Simulation summary

At the LDA level, a MgPb4Se5(100) slab [C2/m] (12.2 Å thick) shows an ionization energy of 4.63 eV.
According to r2SCAN, a neutral vanadium antisite on the Cr site (14-fold site) in Cr3V2 [I4/mmm] (25-atom supercell, V-rich conditions) has a formation energy of -0.05 eV.